hexagonal CdS (cadmium monosulfide) (space group #186), -0.5% isotropic strain within the (10-10) plane; LDA; mean electron mass 0.10 m_e; vs measured: unstrained CdS (phase not stated): electron mass = 0.2 m_e (isotropic)
monoclinic Al2 As3 Ga4 P3 (space group #8); PBE+D3(BJ); mean electron mass 0.10 m_e
monoclinic Mo3 S6 Se2 W1 (space group #8), P = 4 GPa; r²SCAN+rVV10 (remark: doubtful); mean electron mass 0.52 m_e
tetragonal Ga6 In1 N8 Sc1 (space group #111); GGA-PBE; mean electron mass 0.18 m_e
tetragonal NaLaTi2O6 (sodium lanthanum titanate) (space group #121); PBEsol+U (remark: doubtful); mean electron mass 0.89 m_e
triclinic Hf2 O8 Sn1 Zr1 (space group #1), +2.4% uniaxial strain parallel to [001]; vdW-DF-C09 (remark: doubtful); mean electron mass 1.46 m_e
tetragonal Ba1 Hf2 O6 Pb1 (space group #123); GGA-PBE; mean electron mass 0.80 m_e
monoclinic Cd4 S6 Si1 (space group #9); GGA-PBEsol; mean electron mass 0.18 m_e